Simulation summary

Hf₄Se₇Te (space group P3m1, #156), neutral missing Hf atom (site 4 of 4), 36-atom cell, from the pure elements by rev-vdW-DF2 => formation enthalpy 6.89 eV
V2AlN (space group P63/mmc), (11-20) surface, 7.1 Å film by HSEsol => WF 3.79 eV
Co₃Ni₄Al₇ (space group Pm, #6), neutral missing Al atom (site 1 of 7), 28-atom cell, from the pure elements by PET-OMat-S (machine-learned potential) => formation enthalpy 2.72 eV
Zr7P4 (space group P-1), Se substituting for P (site 4 of 4), 1 in 16 by WC (remark: doubtful: it includes the strain energy of another functional's geometry) => ΔE_sub 0.59 eV
Ta5Mo (space group Cmmm), (010) surface, 13.8 Å film by DFT (LDA) => near-Fermi-level density of states (DOS, window half-width ≈ 0.2 eV) 1.219 states/eV per atom
CuWO4 (space group P21/c), (001) surface, 5.3 Å film by DFT (r2SCAN) (remark: not the ground state) => E_vac − E_VBM 7.52 eV
NbCu₂ (101̄0) (space group P6₃/mmc, #194), 12.5 Å film by hybrid DFT (HSE06) => WF 4.03 eV
BeCu₂SiSe₄ (space group I4̄2m, #121), As at the Se position, 25% As by DFT (r2SCAN) => cell parameter a 5.241 Å, unit cell dimension c 11.43 Å, avg. dopant–NN distance (4 neighbors) 2.310 Å, change in average atomic volume -0.561 %
Hf₂TiS₂Se₄ (space group P3̄m1, #164), neutral Ti on the Hf site, 36-atom cell by r²SCAN+D3(BJ) => mean outward displacement of first-shell atoms from the defect site -0.071 Å, max. displacement of host atoms 0.165 Å
FePtPd2 (space group P4/mmm), neutral Pt vacancy, 32-atom cell by PBEsol+DMFT => maximum long-time d-shell magnetic moment in the paramagnetic phase 2.977 μ_B, largest instantaneous d-electron local moment 3.093 μ_B
V₅Mo₂, (100) thin film, about 9 Å thick ({332} on the underlying cubic axes) by hybrid DFT (HSE06) => WF 3.84 eV
Bi₆Sb₃AsSe₄ (space group P1, #1) by PET-MAD-S 1.6 (machine-learned potential) => ΔHf -0.14 eV per atom